Simulation summary

| Formula | Space group | Functional | Calculated band gap [eV] | measured |
|---|---|---|---|---|
| CrNiCe₂S₅ | Cmc2₁ | HSE06 | 0.0 | - |
| BiBa₅I₅ | C2/m | r2SCAN+rVV10 | 0.0 | - |
| WVLi₂O₆ | P1 | HSE06 | 2.7 | - |
| InSbS₃ | Pnma | GW (G0W0@r2SCAN) | 2.3 | - |
| V₂FeO₅ | Cmcm | r2SCAN+U | 0.3 | - |
| Eu₃K₉Si₁₂O₃₂F₂ | P1̄ | HSE06 | 4.1 | - |
| Pu₄PS₃ | I4/mmm | r²SCAN | 0.0 | - |
| Al₂Ca₅As₆ | Pbam | HSE06 | 0.9 | - |
| KTl5Br6 | C2/m | HSE06 | 3.2 | - |
| TaBTe | R3̄m | HSE06 | 0.0 | - |
| Ca3Te2 | R-3m | HSE06 | 0.0 | - |
| Ta₂C | P3̄1m | r²SCAN | 0.0 | Ta2C (hexagonal L'3 type, P63/mmc): band gap = 0 eV (a metal, no gap) |